Simulation summary

According to HSE, an N dangling bond (backed by two Si) near the interface of Si3N4 on the polar faces of Al0.25Ga0.75N (3.3 Å into the amorphous Si3N4 from interface 2, the N face, (000-1), of Al0.25Ga0.75N against Si3N4, total charge +1, reaction: N-H + H on an anion → bare N + H2) (remark: one path at one site in one model; the bonds that change differ from those named; an end point may not be fully relaxed; not checked against measurements) has an E(initial) − E(neutral DB) − E(H2, gas) − E(hole at Al0.25Ga0.75N VBM) of -5.63 eV.

According to HSE, an N dangling bond (backed by three Al) near the interface of Al2O3 on Al0.25Ga0.75N(0001) (1.1 Å into the Al0.25Ga0.75N from interface 2, the N face, (000-1), of Al0.25Ga0.75N against Al2O3, total charge +1, reaction: among the atoms of N-H + H on an anion, a step that breaks N-H, Al-O and O-H and forms N-H and O-H) (remark: one path at one site in one model; not checked against measurements) has an E(initial) − E(neutral DB) − E(H2, gas) − E(hole at Al0.25Ga0.75N VBM) of -5.16 eV and a product-state energy referenced to the neutral dangling bond alone, gaseous H2 and a hole at the valence band edge of Al0.25Ga0.75N of -4.22 eV.

At the HSE level, an Ga3≡N• dangling bond near the SiO2/polar Al0.25Ga0.75N interfaces (0.9 Å into the Al0.25Ga0.75N from interface 2, the N face, (000-1), of Al0.25Ga0.75N against SiO2, total charge +1, reaction: N-H + H on an anion → bare N + H2) (remark: one path at one site in one model; not checked against measurements) shows an E(initial) − E(neutral DB) − E(H2, gas) − E(hole at Al0.25Ga0.75N VBM) of -5.86 eV.